DFT results

[r2SCAN+rVV10] 180° polarization domain wall on the (100) plane of orthorhombic ZrO₂ (space group No. 29, Pca2_1), with the tetragonal pattern reversed and the polar layers in register, strained across the polar axis by 0% along a and -3% along b: mean Zr bond length in the bulk-like region of a domain = 2.149 Å, Zr mean bond length (domain wall) = 2.161 Å, average Zr bond length in the activated state for wall propagation = 2.167 Å
[r2SCAN+rVV10] 180° polarization domain wall on the (110) plane of orthorhombic Hf₀.₅Zr₀.₅O₂ (space group No. 29, Pca2_1), with the tetragonal pattern kept and the polar layers in register, cations ordered in planes that alternate along c: mean Zr bond length in the bulk-like region of a domain = 2.159 Å, mean Hf bond length in the bulk-like region of a domain = 2.144 Å, Zr mean bond length (domain wall) = 2.164 Å, Hf mean bond length (domain wall) = 2.210 Å, average Hf bond length in the activated state for wall propagation = 2.195 Å, average Zr bond length in the activated state for wall propagation = 2.191 Å